{"formula": "Sr2VInAl2S8", "sg": "P-42m", "xc": "r2SCAN+rVV10", "largest local spin magnetic moment μ_spin [μ_B]": 1.796}
{"formula": "Rb4NiCo2O6", "sg": "P-1", "xc": "DFT (r2SCAN)", "largest local spin magnetic moment μ_spin [μ_B]": 1.690}
{"formula": "NpCl3 (neptunium(III) chloride)", "sg": "P63/m", "xc": "PBEsol+U", "largest local spin magnetic moment μ_spin [μ_B]": 4.037}
{"formula": "CuSnO2", "sg": "C2/m", "xc": "vdW-DF-cx", "largest local spin magnetic moment μ_spin [μ_B]": 0.469}
{"formula": "MnS2 (manganese disulphide)", "sg": "P63mc", "case": "-1.2% biaxial strain in the (0001) plane", "xc": "hybrid DFT (HSE06)", "largest local spin magnetic moment μ_spin [μ_B]": 3.334, "measured": "unstrained MnS2 (Pa-3): ordered moment = 5 μB (for Mn, 4.2 K)"}
{"formula": "CoSnF6", "sg": "I4/m", "case": "spins ferromagnetic", "xc": "hybrid DFT (HSE06)", "largest local spin magnetic moment μ_spin [μ_B]": 2.784}
{"formula": "Mn4HgS4Te", "sg": "Cm", "case": "on the lattice of Cd4HgS4Te", "xc": "DFT (r2SCAN)", "largest local spin magnetic moment μ_spin [μ_B]": 4.520}
{"formula": "K2CuC2O6", "sg": "Fdd2", "xc": "HISS", "largest local spin magnetic moment μ_spin [μ_B]": 0.783}
{"formula": "V2AgO6", "sg": "P-1", "xc": "DFT-PBEsol", "largest local spin magnetic moment μ_spin [μ_B]": 0.413}
{"formula": "SrCrF4", "sg": "I4/mcm", "case": "spins ferromagnetic", "xc": "M05-2X", "largest local spin magnetic moment μ_spin [μ_B]": 3.765}
{"formula": "Ca2RuAg3O6", "sg": "C2/m", "xc": "hybrid DFT (HSE06)", "largest local spin magnetic moment μ_spin [μ_B]": 2.204}
{"formula": "H4Pb2CuO4Br2", "sg": "P4mm", "xc": "SCAN", "largest local spin magnetic moment μ_spin [μ_B]": 0.688}
{"formula": "TaMnCo2", "sg": "P4/mmm", "case": "spins up-up-down", "xc": "DFT-PBEsol", "largest local spin magnetic moment μ_spin [μ_B]": 1.733, "electronic DOS in a window of about ±0.4 eV centered on the Fermi energy [states/eV per atom]": 1.144, "spin polarization near the Fermi level [%]": -2.99}
{"formula": "ZnLa2MnO6", "sg": "R-3", "xc": "hybrid DFT (HSE06)", "largest local spin magnetic moment μ_spin [μ_B]": 2.727}
{"formula": "MnF3 (manganic fluoride)", "sg": "C2/c", "case": "spins up-down-up-down", "xc": "vdW-DF-cx+U", "remark": "doubtful: it relaxed to a cell whose proportions differ from the given one's by over 8%", "largest local spin magnetic moment μ_spin [μ_B]": 3.828, "energy relative to the ferromagnetically initialized state [meV per Mn atom]": 48.84, "measured": "MnF3 (monoclinic, C2/c): ordered moment = 4 μB (for Mn, 4.2 K)"}
{"formula": "LaCrH6", "sg": "R-3m", "xc": "BLYP", "remark": "doubtful: it relaxed to a cell whose proportions differ from the given one's by over 8%", "largest local spin magnetic moment μ_spin [μ_B]": 2.738}
{"formula": "CuRhF6", "sg": "R-3", "xc": "DFT (r2SCAN)", "largest local spin magnetic moment μ_spin [μ_B]": 0.937}
{"formula": "Sr2LuFeO6", "sg": "Fm-3m", "case": "-1% biaxial strain in the (001) plane", "xc": "hybrid DFT (HSE06)", "remark": "not the ground state", "largest local spin magnetic moment μ_spin [μ_B]": 2.806}
{"formula": "Cu4MnSi2S7", "sg": "C2", "xc": "hybrid DFT (HSE06)", "largest local spin magnetic moment μ_spin [μ_B]": 4.463}
{"formula": "Na3Mn2BiO6", "sg": "C2", "case": "+2.25% biaxial strain in the (001) plane", "xc": "PBEsol+SOC", "largest local spin magnetic moment μ_spin [μ_B]": 3.503, "maximum absolute local orbital moment [μ_B]": 0.001}
{"formula": "In2MnZnF6", "sg": "Fm-3m", "case": "-2% uniaxial strain along [110]", "xc": "DFT-PBEsol", "largest local spin magnetic moment μ_spin [μ_B]": 4.522, "MCA energy (positive for easy-axis anisotropy) [meV/atom]": 0.000, "MAE density (easy axis if positive) [MJ/m³]": -0.002, "orbital contribution to the magnetic moment of the most magnetic element [μ_B]": 0.000, "energy difference ΔE with respect to the unstrained lattice [meV/atom]": 1.328, "axial stress under uniaxial loading (tensile positive) [GPa]": -1.298}
{"formula": "Ba2MnO3", "sg": "P-3m1", "xc": "LDA+U", "largest local spin magnetic moment μ_spin [μ_B]": 4.734}
{"formula": "Mo2VSe2Te4", "sg": "P3m1", "case": "+2% biaxial strain in the (0001) plane", "xc": "DFT (LDA)", "largest local spin magnetic moment μ_spin [μ_B]": 0.663}
{"formula": "NbMnFeGa", "sg": "P-43m", "case": "on the lattice of VMnFeGa", "xc": "HISS", "remark": "doubtful: the cells may be in different spin or electronic states, so their differences needn't come from the stated change", "largest local spin magnetic moment μ_spin [μ_B]": 3.695}
{"formula": "MnNiGe", "sg": "P63/mmc", "case": "spins up-down-up-down", "xc": "DFT-PBEsol", "largest local spin magnetic moment μ_spin [μ_B]": 2.782, "energy relative to the ferromagnetically initialized state [meV per Mn atom]": 103.1, "electronic DOS in a window of about ±0.4 eV centered on the Fermi energy [states/eV per atom]": 0.873}
{"formula": "Ba2FeO5", "sg": "I4mm", "case": "spins 120° spiral", "xc": "DFT (LDA)", "largest local spin magnetic moment μ_spin [μ_B]": 1.396, "energy relative to the FM-initialized state [meV per Fe atom]": -9.060}
{"formula": "Sr2FeNbO6", "sg": "I4/m", "xc": "DFT (r2SCAN)", "remark": "not the ground state", "largest local spin magnetic moment μ_spin [μ_B]": 4.127}
{"formula": "Cu2CoI4", "sg": "Fmm2", "case": "+1.5% biaxial strain in the (001) plane", "xc": "DFT (LDA)", "largest local spin magnetic moment μ_spin [μ_B]": 2.128}
{"formula": "RbAmO2F2", "sg": "R-3m", "case": "+2.25% biaxial strain in the (11-20) plane, other dimensions held", "xc": "HSE12s", "largest local spin magnetic moment μ_spin [μ_B]": 3.603}
{"formula": "Zr2VS4Te2", "sg": "Cm", "case": "+3% shear strain between [010] and [001]", "xc": "HSE06+D3(BJ)", "largest local spin magnetic moment μ_spin [μ_B]": 1.809}
{"formula": "CsCrSb2S7", "sg": "C2", "case": "spins up-up-down", "xc": "PBEsol+U", "largest local spin magnetic moment μ_spin [μ_B]": 2.878, "total energy with respect to the solution started from parallel spins [meV per Cr atom]": 0.450}
{"formula": "NiTa2Cl12", "sg": "P-1", "case": "-2.4% uniaxial strain along [100]", "xc": "r2SCAN+rVV10", "largest local spin magnetic moment μ_spin [μ_B]": 1.604, "energy difference ΔE with respect to the unstrained lattice [meV/atom]": 1.998, "axial stress under uniaxial loading (tensile positive) [GPa]": -1.165}